{"formula": "aqueous [In(C6H18N4)(H2O)2]³⁺", "case": "octahedral, singlet, ligand bound by 4 amine N; ligand, in any protonation state: triethylenetetramine", "xc": "B3LYP-D4/C-PCM with 12 explicit outer waters", "average In–N(amino) bond distance [Å]": 2.288, "⟨r(In–OH2)⟩ [Å]": 2.249, "number of H-bonds donated by the solute to the outer waters": 9, "number of solute–outer water hydrogen bonds with the solute as acceptor": 1}